Simulation summary

We ran GFN1-xTB (tight binding) on ordered Si0.5Ge0.125Sn0.375 (space group Pmm2, #25) (+0.8% biaxial strain in the (010) plane) and found that its energy difference ΔE with respect to the unstrained lattice is 1.374 meV/atom and its mean in-plane stress σ∥ (positive = tensile) is 1.015 GPa.
When RbAsCl3F (space group P1, #1) (-4.5% biaxial strain in the (001) plane, other dimensions held) is calculated with DFT (PBEsol), the energy difference ΔE with respect to the unstrained lattice is 9.522 meV/atom and the mean in-plane stress σ∥ (positive = tensile) is -1.304 GPa.
We ran PET-OMat-S (machine-learned potential) on beta-gallium oxide (+2.4% biaxial strain in the (100) plane, other dimensions held) and found that its energy difference ΔE with respect to the unstrained lattice is 13.32 meV/atom and its mean in-plane stress σ∥ (positive = tensile) is 7.633 GPa.
We ran r2SCAN meta-GGA on CuAgZnGeS4 (space group I-4, #82) (+2.25% shear strain between [110] and [001]) and found that its energy difference ΔE with respect to the unstrained lattice is 1.147 meV/atom and its shear stress τ is 0.825 GPa.
We ran AM05 on cubic zinc peroxide (-4.5% biaxial strain in the (001) plane, other dimensions held) and found that its energy difference ΔE with respect to the unstrained lattice is 51.13 meV/atom and its mean in-plane stress σ∥ (positive = tensile) is -21.32 GPa.
We ran r2SCAN meta-GGA on InGa4P3Sb2 (space group R3m, #160) (-1.5% biaxial strain in the (0001) plane) and found that its energy difference ΔE with respect to the unstrained lattice is 5.270 meV/atom and its mean in-plane stress σ∥ (positive = tensile) is -2.334 GPa.
When Ba2Y2O5 (space group C2/m) (-4.5% uniaxial strain along [100], other dimensions held) is calculated with MACE-MPA-0 (machine-learned potential), the energy difference ΔE with respect to the unstrained lattice is 17.68 meV/atom and the σ (uniaxial, tension positive) is -7.304 GPa.
When VFeSb (space group P63/mmc) (+3% uniaxial strain along [1-100]) is calculated with SevenNet-0 (machine-learned potential) (remark: doubtful: the cells may differ in a second way, such as a distortion that only some of them made, so their differences needn't come from the stated change), the energy difference ΔE with respect to the unstrained lattice is -13.54 meV/atom and the σ (uniaxial, tension positive) is -5.782 GPa.
When NaCaLuH6 (space group P-6, #174) (-1% biaxial strain in the (0001) plane) is calculated with r²SCAN+SOC, the energy difference ΔE with respect to the unstrained lattice is 0.810 meV/atom and the mean in-plane stress σ∥ (positive = tensile) is -1.227 GPa.
We ran rigid-ion Morse (force field) on ScZnAlO4 (space group R3m, #160) (+2.4% uniaxial strain along [0001], other dimensions held) and found that its energy difference ΔE with respect to the unstrained lattice is 5.282 meV/atom and its σ (uniaxial, tension positive) is 6.503 GPa.
We ran DFT (PBEsol) on Ruddlesden-Popper Ba2SnO4 (space group I4/mmm) (+1% uniaxial strain along [001]) and found that its energy difference ΔE with respect to the unstrained lattice is 0.760 meV/atom and its σ (uniaxial, tension positive) is 1.559 GPa.
We ran SevenNet-l3i5 (machine-learned potential) on ordered Sc0.5In0.5N (space group P-4m2, #115) (+1.5% uniaxial strain along [001], other dimensions held) and found that its energy difference ΔE with respect to the unstrained lattice is 1.664 meV/atom and its σ (uniaxial, tension positive) is 2.323 GPa.
We ran PET-MAD-S 1.6 (machine-learned potential) on magnesium carbonate (space group P321, #150) (-2% uniaxial strain along [0001]) and found that its energy difference ΔE with respect to the unstrained lattice is 1.810 meV/atom and its σ (uniaxial, tension positive) is -3.107 GPa.
When Mo4S3SeTe4 (space group P3m1, #156) (+1.6% biaxial strain in the (0001) plane) is calculated with rVV10, the energy difference ΔE with respect to the unstrained lattice is 6.098 meV/atom and the mean in-plane stress σ∥ (positive = tensile) is 2.619 GPa.
We ran r2SCAN meta-GGA on cubic perovskite CsHgF3 (space group Pm-3m, #221) (-3.6% biaxial strain in the (111) plane) and found that its energy difference ΔE with respect to the unstrained lattice is 11.13 meV/atom and its mean in-plane stress σ∥ (positive = tensile) is -2.386 GPa.
When TiPt4Al (space group Cmmm, #65) (+1% biaxial strain in the (001) plane) is calculated with PET-MAD-S 1.6 (machine-learned potential), the energy difference ΔE with respect to the unstrained lattice is 1.930 meV/atom and the mean in-plane stress σ∥ (positive = tensile) is 2.023 GPa.